{"compound": "Fe2Ga", "space_group": "P4/mmm", "system": "(101) surface", "method": "r²SCAN", "E_surf [J/m²]": 2.03}
{"compound": "MoBe2(11-20) surface", "space_group": "#194", "method": "r²SCAN", "E_surf [J/m²]": 3.33}
{"compound": "Ca3C3Se(10-11) surface", "space_group": "#187", "method": "r²SCAN", "remark": "may be polar", "E_surf [J/m²]": 0.93}
{"compound": "TaTeI3(13-1) surface", "space_group": "#15", "method": "r²SCAN", "E_surf [J/m²]": 0.06}
{"compound": "Lu2Mg2NiCuBi4(01-15) surface", "space_group": "#160", "system": "spin-restricted", "method": "r²SCAN+rVV10", "E_surf [J/m²]": 0.95}
{"compound": "TaMnSb(210) surface", "space_group": "#216", "method": "r²SCAN", "E_surf [J/m²]": 1.77}
{"compound": "MgPt2Al2(112) surface", "space_group": "#139", "method": "GGA-PBEsol", "E_surf [J/m²]": 1.30}
{"compound": "HgBe4Te5(130) surface", "space_group": "#82", "method": "r²SCAN+rVV10", "E_surf [J/m²]": 0.61}
{"compound": "Mg5Sn3Si2P10", "space_group": "I-4", "system": "(310) surface", "method": "r²SCAN+rVV10", "remark": "may be polar", "E_surf [J/m²]": 1.05}
{"compound": "Lu2MgHfN4(100) surface", "space_group": "#139", "method": "r²SCAN", "E_surf [J/m²]": 1.25}
{"compound": "Tl2In2SeS3(001) surface", "space_group": "#42", "method": "r²SCAN+rVV10", "E_surf [J/m²]": 0.30}
{"compound": "CuTaO3(02-21) surface", "space_group": "#167", "method": "GGA-PBEsol", "E_surf [J/m²]": 0.78}
{"compound": "RuTeSe(111) surface", "space_group": "#61", "method": "r²SCAN", "E_surf [J/m²]": 1.07}
{"compound": "VS2(211) surface", "space_group": "#119", "method": "r²SCAN", "E_surf [J/m²]": 0.33}
{"compound": "Sc4ZrNb3Al6(10-12) surface", "space_group": "#183", "method": "r²SCAN", "E_surf [J/m²]": 1.93}
{"compound": "ScTe2", "space_group": "Pa-3", "system": "(110) surface", "method": "r²SCAN+rVV10", "remark": "perhaps lowered by a distortion", "E_surf [J/m²]": 0.29}
{"compound": "FeAl3Sb4(203) surface", "space_group": "#115", "method": "r²SCAN", "remark": "may be polar", "E_surf [J/m²]": 0.66}
{"compound": "Ni4Ge3Si(10-3) surface", "space_group": "#11", "system": "spin-restricted", "method": "r²SCAN", "E_surf [J/m²]": 1.51}
{"compound": "tetragonal Fe2B(112) surface", "space_group": "#140", "method": "r²SCAN", "E_surf [J/m²]": 2.63}
{"compound": "KPaHf2N4(0001) surface", "space_group": "#160", "method": "r²SCAN", "E_surf [J/m²]": 0.60}
{"compound": "NiZnAs(211) surface", "space_group": "#62", "system": "spin-restricted", "method": "r²SCAN", "E_surf [J/m²]": 0.75}
{"compound": "Nd2O2Se(01-11) surface", "space_group": "#164", "method": "r²SCAN", "E_surf [J/m²]": 0.67}
{"compound": "PbO(101) surface", "space_group": "#88", "method": "r²SCAN", "E_surf [J/m²]": 0.30}
{"compound": "PbS2(112) surface", "space_group": "#140", "method": "r²SCAN", "E_surf [J/m²]": 0.26}
{"compound": "NaSr7O7F(100) surface", "space_group": "#198", "method": "GGA-PBEsol", "E_surf [J/m²]": 0.54}
{"compound": "Na6HfSn2S9(20-1) surface", "space_group": "#12", "method": "r²SCAN+rVV10", "E_surf [J/m²]": 0.59}
{"compound": "Sr2FeMoO6(331) surface", "space_group": "#225", "method": "r²SCAN", "E_surf [J/m²]": 1.16}
{"compound": "Ag15CuTa15NbO48", "space_group": "P1", "system": "(001) surface", "method": "r²SCAN", "remark": "may be polar", "E_surf [J/m²]": 1.08}
{"compound": "Bi4InTe7(0001) surface", "space_group": "#164", "method": "r²SCAN+rVV10", "E_surf [J/m²]": 0.16}
{"compound": "Ba2Mg2Sb2Te(01-15) surface", "space_group": "#166", "method": "r²SCAN+rVV10", "E_surf [J/m²]": 0.45}
{"compound": "Sc2Zr3CoNi4Sn5", "space_group": "C2", "system": "(221) surface", "method": "r²SCAN", "E_surf [J/m²]": 1.70}
{"compound": "Ti3TaSi4(110) surface", "space_group": "#6", "method": "r²SCAN", "E_surf [J/m²]": 1.81}